crystal	symmetry	case	functional	remark	result
wurtzite AlN	P63mc	O on N's site next to interstitial H, net spin 1 μB at charge +1 and 0 μB at charge 0	r2SCAN meta-GGA	one charge is never the lowest (negative U); such energies were too low in their lab check	vertical luminescence energy for conduction-band electron capture, initial defect charge +1 2.48 eV; vertical photoionization energy for hole emission from charge state +1 2.42 eV
otherwise unpassivated AlAs(110) surface	-	reaction H2(g) + CH3* → H* + CH4(g) (exchange with a surface group; the molecule's H atom bonds to the surface group's C atom, and the rest of the molecule stays on the surface) at a surface Al atom, with an H-terminated As neighbour, 1.36 nm² supercell	r2SCAN+rVV10	not checked against measurements	pre-reaction adsorption energy, negative when bound -0.12 eV; reaction energy ΔE, separated reactants → separated products 0.15 eV; energy of the adsorbed products relative to the separated reactants, before desorption -0.11 eV; energy of desorption of the gaseous product 0.26 eV
Au diffusion along the coincidence-site-lattice interface between Rh(111) and O-terminated α-quartz SiO2(0001)	-	periodic interface cell with 13:4 surface cells, 13.9° between the lattices, SiO2 strain -1.5% × -1.5%	DFT (PBEsol)	the same calculation in r2SCAN missed its lab check; an idealized interface	segregation energy from the Rh lattice interior, most stable bulk site as reference (negative = stable segregation) -0.85 eV
zincblende indium phosphide	-	O substituting for P (O_{P}), q = +1, point group Td	RPBE at r2SCAN's lattice	-	O–In separation averaged over 4 neighbours of the defect's oxygen atom (64-site supercell, single-k-point sampling) 2.378 angstrom
excess Ni atom in non-crystalline InGaZnO4	-	charge state +3, averaged over the lowest-energy site in each cell	r2SCAN meta-GGA	this method missed its lab check; a learned potential made the glass	shortest Ni–X distance (X = any atom) 1.83 angstrom
Bi3 cluster adsorbed on monolayer MoTe2	-	without surface reaction	rev-vdW-DF2	the same calculation in r2SCAN+rVV10 missed its lab check	energy of the heaped or upright form relative to the flat-lying form 1.01 eV
bare WC(0001), ending in W	-	ordered monolayer of the phosphonic acid C8H19O3P (R-PO(OH)2 → RPO3H* + ½ H2, R = octyl)	rev-vdW-DF2	not checked against measurements; a small difference, which magnifies errors	reaction energy per additional molecule as coverage goes from 3.42 to 3.90 nm⁻² (negative if favourable) -4.1 eV; reaction energy per additional molecule as coverage goes from 3.90 to 4.55 nm⁻² (negative if favourable) -4.8 eV
the reactant complex of the gas-phase ligand exchange NbH2Cl3 + BH3 → NbH3Cl2 + BH2Cl	-	singlet	PW6B95-D3(BJ)//ωB97X-D3(BJ)	not checked against measurements	ΔH(298 K) relative to separated reactants -176.7 kJ mol⁻¹
amorphous ternary oxide containing indium and zinc in a mole ratio of 1 to 2	-	O atom (bonded to 1 In and 3 Zn; 3.66 Å from the defect) at an O vacancy holding one H (charge -1; as H on metal; the missing O was bonded to 3 Zn; nearest metals Zn at 1.7 Å, Zn at 1.7 Å, Zn at 2.8 Å, Zn at 3.1 Å and In at 3.1 Å)	HSE06 on r2SCAN geometries	such values missed their lab check; a learned potential made the glass; it may ionize in a larger cell; metals trap two of the electrons, and in HSE06 such forms are almost never as stable as charge +1; includes a lasting rearrangement of the glass	NQCC C_Q for ¹⁷O 2.68 MHz
amorphous oxide with a metal composition of In:Ga:Zn = 3:2:1	-	mean spectrum of 8 random O atoms, defect-free quenched configuration #6, spectral broadening 1 eV, measured ZnO peak used as the energy calibration standard	r2SCAN with a full core hole	not checked against measurements; a learned potential made the glass	O K-edge peak absorption cross section (single peak) 0.87 Mb
Co (cobalt)	Fm-3m	solute Al on the (111) surface, Al adsorbed at a terrace fcc site, one atom every 7.3 Å along the step direction, unreconstructed stepped (332) surface with 11.3 Å wide terraces separated by close-packed, {111}-microfaceted B steps	DFT (PBEsol)	-	atomic magnetic moment of aluminum 0.0 Bohr magnetons
reaction Si(C(CH3)3)(OH)2-OSiH3 + HF2⁻ in water that cleaves the Si-O bond (cluster model of low-k film or silane monolayer)	-	3 additional explicit water molecules, 1 M etchant, associative mechanism	PBE0-D3(BJ)/SMD//B3LYP-D4	this method missed its lab check	Gibbs free energy of the reactant complex relative to the separated reactants at 25 °C 12.0 kJ mol⁻¹; G_rel of the 1st TS (forming Si–F bond, 25 °C, zero at separated reactants) 77.8 kJ mol⁻¹; ΔG of the adduct intermediate with respect to the separate reactants at 25 °C 63.6 kJ mol⁻¹; G_rel of transition state 2 (H transfer and Si–O bond rupture, 25 °C, zero at the isolated reactants) 67.6 kJ mol⁻¹; G(product complex) − G(separated reactants) at 25 °C 6.1 kJ mol⁻¹
otherwise H-covered Si(001)-2×1	-	band of the symmetric Ge-Si stretch of Si bonded to two Cl and two Ge (mixed with the symmetric Si-Cl stretch of Cl bonded to Si; one mode per cell) at the reacting site after the step SiCl2(g) → SiCl2* (at the two atoms of one dimer (bare Ge and bare Ge)), 2.4 nm² cell	r2SCAN+rVV10	the product may have lower forms	d_avg of the bonds involved in the stretching mode 2.337 angstrom; Cartesian interatomic force constant along the bond 9.2 eV/Å²
ZrSiO4 (zirconium silicate)	I41/amd	He interstitial (He_{i}), in the lowest-energy configuration along its migration path	r2SCAN meta-GGA	not checked against measurements	relaxation volume in charge state 0 2.5 Å^3
N–O bond scission of NO* to N* + O* over Rh(100)	-	-	rev-vdW-DF2	not checked against measurements	reaction energy at infinite separation of the adsorbed species -0.97 eV
cobalt substituting for tungsten next to one hydrogen adatom in free-standing monolayer 2H-WSe2	-	-	rev-vdW-DF2	not checked against measurements	association energy (positive = bound) for neutral defects 2.03 eV